DFT results

[DFT (PBEsol)] PbHf₂SiO₈ (space group I4̄m2) (remark: doubtful): hole mass (harmonic mean over directions) = 1.493 m_e
[PET-OMat-S (machine-learned potential)] Fe₂Th (space group Fd3̄m) (remark: without LO-TO splitting): top optical phonon = 216 cm-1